compound & system & theory & remark & mean effective coordination number of Zn & mean bond length of Zn [Å] & mean Bader charge of Zn [e] & shortest distance from Zn to O vacancy [Å] & mean change in the bond vectors far from the dopants [Å] \\
\hline
freestanding (110)-oriented rutile TiO2 (P42/mnm) film 6 cation layers thick & (2×1) surface supercell, unpassivated, 1 Zn_Ti + 1 V_O per 38 Å², dopants in the top cation layer & r2SCAN+rVV10 & not checked against measurements & 5.0 & 2.091 & 1.37 & 4.57 & 0.03 \\
polar o-phase (Pca21) ZrO2 (100) film with 6 layers of metal ions and vacuum on both sides & polarization axis c, 1×2 in-plane supercell, no surface passivation, 1 Zr replaced by Zn plus 1 O vacancy per 51 Å², substitution one cation layer below the outermost & r2SCAN+rVV10 & not checked against measurements & 4.4 & 1.989 & 1.33 & 2.19 & 0.09 \\